First-principles data

Cs3K2Cl5 [P4/mmm, tetragonal] by GGA-PBE → lattice constant a 4.052 Å, lattice constant c 20.39 Å, density 3.245 g/cm³, mean distance to the nearest neighbour 3.485 Å, shortest distance between two atoms 3.425 Å
Nb2VSn [Ama2, orthorhombic] by PET-OMat-S (machine-learned potential) → bulk modulus 140 GPa
LuSc2N3 [P-3m1, trigonal] by PET-OMAD-S (machine-learned potential) → shear modulus (Hill average) 161.1 GPa, Young's modulus (Hill average) 378.2 GPa, elastic constant C11 414.1 GPa, elastic constant C12 83.89 GPa, elastic constant C13 84.35 GPa, elastic constant C33 405.6 GPa
m-HfO2, (001) slab, 7.8 Å thick layer by GGA-PBE → electron affinity 3.0 eV; vs expt.: HfO2 (phase not stated): electron affinity = 2.5 eV
VO2(B), (001) slab, 18.5 Å thick layer by r²SCAN → density of states within about 0.2 eV of the Fermi level 0.327 states/eV per atom, spin polarisation near the Fermi level 100 %, largest spin moment on one atom 1.015 μB
ScAl2InO6 [R3, rhombohedral] by MACE-MPA-0+D3(BJ) (machine-learned potential) → shear modulus (Hill average) 94.08 GPa, Young's modulus (Hill average) 243.5 GPa, elastic constant C11 352.2 GPa, elastic constant C12 157.1 GPa, elastic constant C13 120.0 GPa, elastic constant C33 290.7 GPa
Sn2SeS [C2/m, monoclinic] by GGA-PBEsol → lattice constant a 7.166 Å, lattice constant b 4.136 Å, lattice constant c 7.145 Å, density 5.798 g/cm³, mean distance to the nearest neighbour 2.901 Å, mean distance from S to its 6 nearest neighbours 2.881 Å
Ta7NbC2N2 [Pm, monoclinic] by MS2 (remark: doubtful: it includes the strain energy of another functional's geometry) → formation energy -0.7 eV/atom
Zn5S4Se [R3m], (11-20) surface, 5.7 Å film by optB88-vdW → electron affinity 3.8 eV
TaNbC2 [P4/mmm], Hf substituting for Nb, 1 in 8 by vdW-DF-cx → density of states within about 0.4 eV of the Fermi level 0.325 states/eV per atom
rock salt BaSe [Fm-3m, cubic], (001) slab, 6.6 Å thick layer by PBE+rVV10L (remark: doubtful: it includes the strain energy of another functional's geometry) → surface energy 0.4 J/m2
Cd2ZnSTe2 [Cm], (010) surface, 6.6 Å film by PBE0@PBE → ionization energy 6.4 eV
In3AsSb2 [P-3m1], (10-10) surface, 10.6 Å film by GGA-PBEsol → surface energy 0.6 J/m2
CoAl2 [I4/mmm, tetragonal] by GGA-PBEsol → bulk modulus 152 GPa
Li6AgZn [R-3m, rhombohedral], (10-10) slab, 3.9 Å thick layer by GGA-PBEsol → mean distance to the nearest neighbour 2.638 Å, distance between the film's outermost nuclei 4.238 Å, shortest distance between two atoms 2.522 Å
Si3Ge [P-4m2] by r²SCAN → highest zone-centre vibration of the computed cell 494.7 cm⁻¹, energy of mixing from Ge and Si in the Fd-3m structure 7.371 meV/atom